DFT results

According to rev-vdW-DF2//r²SCAN+rVV10, the reaction Hf(N2H4)2* + 4 F* → Hf vacancy + HfF4(N2H4)2(g) at a top Hf atom (originally bonded to 6 F; already out on the surface, 6.3 Å from its lattice site) on surface-fluorinated monoclinic HfO₂(-111) (F coverage: 18.3 atoms/nm²) (1.31 nm² supercell with the surface rebuilt) (remark: not checked against measurements; the surface has many rebuilt forms, and lower ones may exist; the surface is metastable, as it has a lower form) has a desorption energy (E_des) of the etch product of 2.92 eV.
At the r2SCAN meta-GGA level, the complex formed by a nickel interstitial defect and a sulfur substitutional in Si (most stable geometry for each charge state) shows a minimum principal component of the elastic dipole tensor, charge state +1, Fermi level at the valence band maximum (positive for expansion) of 0.5 eV, an elastic dipole tensor, middle principal component, q = +1, E_F at VBM, positive if the defect expands the lattice of 1.8 eV and a maximum principal elastic dipole, charge +1, E_F − E_VBM = 0 (positive for expansion) of 8.5 eV.